[r2SCAN+rVV10] isolated slab with 8 metal-atom layers built from bulk ferroelectric Pca21 Hf0.5Zr0.5O2 in the (111) orientation, polar c axis, alternating Hf/Zr planes, 4 × (O → 2 F) per 45 Å² surface cell on each side (remark: not checked against measurements; includes the effect of the field from its faces' net charge): surface excess stress per side of the slab, parallel to the 7.14 Å cell axis (negative if compressive) = -1.06 N/m, excess in-plane normal force per unit width per face perpendicular to the 7.14 Å cell edge (positive in tension) = -1.19 N/m, magnitude of the excess shear stress per face along the 7.14 Å cell edge = 0.06 N/m